DFT results

| Compound | Space group | Case | Functional | Remark | Result |
|---|---|---|---|---|---|
| wurtzite GaN | P63mc | Ca on Ga's site next to Fe on Ga's site, charge -1, spin 5/2, about Cs symmetry | r2SCAN on HSE06 geometries | - | net spin on all the Ca atoms 0.01 electrons; net spin on all the Fe atoms 3.95 electrons; net spin on all the Ga atoms 0.13 electrons; net spin on all the N atoms 0.91 electrons |
| baddeleyite-type HfO$_{2}$ | - | complex formed by Hf-site Ca and O-site F, 0 charge state, spin-1/2, at the O site with 3 Hf neighbors at an average distance of 2.08 Å, near-C1 symmetry | DD-PBE0 on HSE06 geometries | this charge is never the stable one | net spin on all the Ca atoms 0.01 electrons; net spin on all the F atoms 0.00 electrons; net spin on all the Hf atoms -0.02 electrons; net spin on all the O atoms 1.01 electrons |
| beta-Ga2O3 | C2/m | Ca on Ga's site, charge +1, spin 1, on the Ga site with 6 O at a mean 2.00 Å, about C1 symmetry | HSE06 hybrid DFT | - | net spin on all the Ca atoms 0.00 electrons; net spin on all the Ga atoms -0.04 electrons; net spin on all the O atoms 2.04 electrons |
| monoclinic ZrO$_{2}$ | P2$_{1}$/c | complex formed by Zr-site Ca and O-site Cl, -2 charge state, spin-1/2, at the O site with 3 Zr neighbors at an average distance of 2.09 Å, near-C1 symmetry | DD-PBE0 on HSE06 geometries | - | net spin on all the Ca atoms 0.00 electrons; net spin on all the Cl atoms 0.01 electrons; net spin on all the O atoms 0.28 electrons; net spin on all the Zr atoms 0.70 electrons |